Simulation summary

| Formula | Space group | Theory | Theoretical band-gap energy [eV] |
|---|---|---|---|
| Rh2Ge | Pnma | hybrid DFT (HSE06) | 0.00 |
| EuY2O4 | Fd-3m | hybrid DFT (HSE06) | 2.15 |
| Ag₂HgGeS₄ | I-42m | DD-r2SCANH with spin-orbit coupling | 1.28 |
| intermetallic Pt₂Ag₃ | R-3m | r2SCAN+rVV10 | 0.00 |
| barium palladium sulfide BaPd₃S₄ | Pm-3n | r2SCAN+rVV10 | 0.00 |
| TlScF6 | R-3 | DD-r2SCANH with spin-orbit coupling | 8.71 |
| LiGa₃As₂Te₂ | P-4m2 | DD-r2SCANH with spin-orbit coupling | 1.44 |
| copper cadmium gallium sulfide CuCdGaS₃ | I-42d | hybrid DFT (HSE06) | 1.85 |
| Ra₂Pb(AsO₄)₂ | R-3m | DFT (r2SCAN) | 4.46 |
| lithium thallium tin telluride Li₂Tl₂SnTe₄ | Fmm2 | r2SCAN+rVV10 | 0.93 |
| scandium tungsten aluminum silicide Sc₂W₃Al₂Si₂ | Pnma | DFT (r2SCAN) | 0.00 |
| Ca₈Mn₈ZrSi₇O₃₂ | Cm | hybrid DFT (HSE06) | 4.06 |